Computed values

When a Si vacancy near the SiO₂/4H-SiC interface, with SiO₂ on both polar faces (5.8 Å inside 4H-SiC from interface 1, where its Si face (0001) meets SiO₂, site bonded to 4 C) is calculated with HSE06 (remark: one site in one model; the defect moves or rebonds away from this site), the net spin moment, q = 0 is 2 Bohr magnetons, the shortest distance between C atoms on opposite sides of the vacancy, charge state 0 is 1.52 Å and the Hirshfeld spin on the main spin-bearing atom, C, q = 0 is 0.47 Bohr magnetons. We ran HSE06 on an O vacancy–NH complex near the amorphous SiO₂/amorphous InGaZnO₄ interface (model 2) (at a depth of 1.3 Å in amorphous InGaZnO₄ from interface 2) (remark: one site in one model) and found that its net spin moment, q = +3 is 1 Bohr magnetons and its Hirshfeld spin on the main spin-bearing atom, N, q = +3 is 0.57 Bohr magnetons.